Computed values

the reaction MoH2Cp2(g) + Si2H6(g) → MoSi2(s) + 2 CpH(g) + 3 H2(g); optB88-vdW//rev-vdW-DF2 (remark: this method missed its lab check, putting depositions too far uphill); reaction energy without zero-point or thermal corrections -1.34 eV; thermodynamic driving force as ΔG of reaction at 200 °C, each gas at 1 bar -3.08 eV; thermodynamic driving force as ΔG of reaction at 300 °C, each gas at 1 bar -3.44 eV; thermodynamic driving force as ΔG of reaction at 400 °C, each gas at 1 bar -3.79 eV
reaction Cu(P(CH3)3)Cp(g) + 23/2 O3(g) → Cu(s) + P(CH3)3(g) + 4 CO2(g) + CO(g) + 23/2 O2(g) + 5/2 H2O(g); RPBE//rev-vdW-DF2 (remark: this method missed its lab check, putting depositions too far uphill); reaction energy without zero-point or thermal corrections -40.25 eV; thermodynamic driving force as ΔG of reaction at 200 °C, each gas at 1 bar -45.24 eV; thermodynamic driving force as ΔG of reaction at 300 °C, each gas at 1 bar -46.31 eV; thermodynamic driving force as ΔG of reaction at 400 °C, each gas at 1 bar -47.36 eV
reaction WOF4(g) + SiH(CH3)3(g) → W(s) + SiF4(g) + CO(g) + H2(g) + 2 CH4(g); r2SCAN+rVV10//rev-vdW-DF2 (remark: this method missed its lab check, putting depositions too far uphill); reaction energy without zero-point or thermal corrections -1.11 eV; thermodynamic driving force as ΔG of reaction at 200 °C, each gas at 1 bar -2.98 eV; thermodynamic driving force as ΔG of reaction at 300 °C, each gas at 1 bar -3.33 eV; thermodynamic driving force as ΔG of reaction at 400 °C, each gas at 1 bar -3.67 eV
reaction Pt(acac)2(g) + 3/4 Zn(C2H5)2(g) → Pt(s) + 3/4 Zn(g) + 7/4 Hacac(g) + 15/8 C2H4(g) + 1/2 CO(g), Hacac: acetylacetone (enol), acac: acetylacetonate; RPBE//rev-vdW-DF2 (remark: this method missed its lab check, putting depositions too far uphill); reaction energy without zero-point or thermal corrections 0.56 eV; thermodynamic driving force as ΔG of reaction at 200 °C, each gas at 1 bar -1.88 eV; thermodynamic driving force as ΔG of reaction at 300 °C, each gas at 1 bar -2.34 eV; thermodynamic driving force as ΔG of reaction at 400 °C, each gas at 1 bar -2.79 eV
reaction TiI4(g) + 2 SiHCl3(g) + 2 H2(g) → TiSi(s) + SiCl4(g) + 2 HCl(g) + 4 HI(g); r2SCAN+rVV10//rev-vdW-DF2 (remark: this method missed its lab check, putting depositions too far uphill); reaction energy without zero-point or thermal corrections 4.69 eV; thermodynamic driving force as ΔG of reaction at 200 °C, each gas at 1 bar 3.36 eV; thermodynamic driving force as ΔG of reaction at 300 °C, each gas at 1 bar 3.11 eV; thermodynamic driving force as ΔG of reaction at 400 °C, each gas at 1 bar 2.86 eV
reaction Co(acac)2(g) + 2 SiH4(g) → CoSi2(s) + 6/5 CH2CCCCH2(g) + 4 CO(g) + 43/5 H2(g), acac: acetylacetonate; RPBE//rev-vdW-DF2 (remark: this method missed its lab check, putting depositions too far uphill); reaction energy without zero-point or thermal corrections 7.86 eV; thermodynamic driving force as ΔG of reaction at 200 °C, each gas at 1 bar -0.73 eV; thermodynamic driving force as ΔG of reaction at 300 °C, each gas at 1 bar -2.21 eV; thermodynamic driving force as ΔG of reaction at 400 °C, each gas at 1 bar -3.70 eV
reaction 5 TaCl5(g) + 7/2 H2(g) + 6 NH3(g) → Ta5N6(s) + 25 HCl(g); r2SCAN+rVV10//rev-vdW-DF2 (remark: this method missed its lab check, putting depositions too far uphill); reaction energy without zero-point or thermal corrections 11.67 eV; thermodynamic driving force as ΔG of reaction at 200 °C, each gas at 1 bar 3.90 eV; thermodynamic driving force as ΔG of reaction at 300 °C, each gas at 1 bar 2.65 eV; thermodynamic driving force as ΔG of reaction at 400 °C, each gas at 1 bar 1.39 eV
the reaction Ni(iPr-amd)2(g) + 3 AlH3(N(CH3)3)(g) → NiAl3(s) + 2 CH3CH(CH3)NC(CH3)NC(CH3)CH3(g) + 3 N(CH3)3(g) + 11/2 H2(g), iPr-amd: N,N'-diisopropylacetamidinate; RPBE//rev-vdW-DF2 (remark: this method missed its lab check, putting depositions too far uphill); reaction energy without zero-point or thermal corrections -2.12 eV; thermodynamic driving force as ΔG of reaction at 200 °C, each gas at 1 bar -6.80 eV; thermodynamic driving force as ΔG of reaction at 300 °C, each gas at 1 bar -7.67 eV; thermodynamic driving force as ΔG of reaction at 400 °C, each gas at 1 bar -8.55 eV